At the MACE-MPA-0 (machine-learned potential) level, intermetallic RhCu2In (I-4m2) shows a formation energy of -0.12 eV/atom. According to DFT-r2SCAN, Fr5BrClI3 (Cm) has a formation energy of -1.93 eV/atom. According to r2SCAN+SOC, indium at the silicon position (In_Si) in titanium niobium silicide TiNb2Si2 (P4/mbm) (on 1 of 12 sublattice sites) has a substitution energy of 2.63 eV. At the DFT (LDA) level, the zirconium boride ZrB12 (Fm-3m) shows a density of states within about 0.4 eV of the Fermi level of 0.102 states/eV per atom. According to DFT-r2SCAN, intermetallic TaRhZn2 (P4mm) has a density of states within about 0.4 eV of the Fermi level of 0.412 states/eV per atom. At the HISS+SOC level, the (010) surface of Ge5S2Se2Te (Cm) (5.9 Å film) (remark: doubtful: it includes the strain energy of another functional's geometry) shows a surface energy of 0.27 J/m2. According to DFT-r2SCAN, Cs2NbSBr5 (I4mm) has a lattice constant a of 7.565 Å and a lattice constant c of 11.07 Å. At the r2SCAN+SOC level, a neutral platinum vacancy defect (v_Pt) (next to 4 Pt, 7 Zn and 1 Zr) in intermetallic ZrPt6Zn5 (C2/m) (pure-element reservoirs, 36-atom supercell) (remark: doubtful: it includes the strain energy of another functional's geometry) shows a formation energy of 1.73 eV.